Simulation summary

Formula  Space group  System  Method  Result  experiment
KAuI2  P4/mbm  -  GGA-PBEsol  heat of formation -0.70 eV per atom  -
stannite-type Cu2CoSiS4  -  -  r²SCAN  density 4.04 g/cc; E_hull (compound itself excluded from the hull) -14 meV per atom; cohesive energy per atom 4.19 eV per atom  density = 3.96 g/cm³ (tetragonal, calculated from X-ray cell)
Mg3V2Al18  Fd-3m  -  r²SCAN  density 2.89 g/cc; E_hull (compound itself excluded from the hull) -33 meV per atom; cohesive energy per atom 3.60 eV per atom; density of states at the Fermi level 0.40 per eV per atom  -
Y6B7F6  Amm2  -  r2SCAN+rVV10  volume per atom 13.3 Å^3/atom  -
BSeBr  Pnma  -  r²SCAN  volume per atom 27.2 Å^3/atom  -
BaS  P63/mmc  -  r²SCAN  electron band mass 0.53 m0  -
BaLaCd2Ge2  P-3m1  -  r²SCAN  total magnetic moment per atom 0.06 μ_B/atom  -
Tl3SbTe3  P1  gap: HSE06, wavelength: 589, thickness: 500  r2SCAN+rVV10 with independent particles and HSE06's gap  IPA optical dielectric constant 18.15  -